DFT results

amorphous InGaZnO4 (cooled at 3 K/ps), Ga atom (bonded to 4 O; 3.49 Å from the defect) at interstitial H (charge -1; as H on metal; nearest metals In at 1.9 Å, In at 2.0 Å, Ga at 2.7 Å, Ga at 2.8 Å and Zn at 3.0 Å) by LAK on r2SCAN geometries (remark: such values missed their lab check; a learned potential made the glass; usually not the lowest form at this charge; the sign means little, as η is near 1) → ⁷¹Ga QCC (C_Q) -14.3 MHz
aluminum vacancy defect on the (210)-oriented surface of CsCl-type RhAl terminated by Al atoms, ideal bulk truncation, energetically most favorable termination by r2SCAN (remark: this method missed its lab check on pure metals' adatoms) → migration energy barrier in the [001] direction 1.30 eV, ΔE_f + ΔE_m for diffusive transport along [001], stoichiometric crystal at 300 °C 1.77 eV, diffusion barrier E_m perpendicular to [001] 2.25 eV, sum of formation and migration energies for diffusion across [001], stoichiometric composition at 300 °C 2.71 eV